Calculated properties

When the thallium palladium oxide TlPd3O4 [Fm-3m] is calculated with DFT-HSE06, the theoretical minimum direct band gap is 2.73 eV and the theoretical SOC-corrected band gap is 1.97 eV. We ran DFT-HSE06 on the calcium lutetium oxide CaLu2O4 [Cmcm] and found that its theoretical minimum direct band gap is 4.97 eV.